Simulation summary

TaO(C6H5O7)(OH)2²⁻ (aq), octahedral, singlet, ligand bound by 1 alcohol O and 2 carboxyl O, protonated at carboxyl O; ligand, in any protonation state: citrate | B3LYP-D4/C-PCM with 12 explicit outer waters | d_mean(Ta–O_alc) 2.036 angstrom | average Ta–O(carboxyl) bond length 2.208 angstrom | average Ta=O bond length 1.806 angstrom | ⟨r(Ta–OOH)⟩ 1.963 angstrom | no. of H-bonds donated to outer H₂O 1 | number of hydrogen bonds accepted from outer-sphere water molecules 9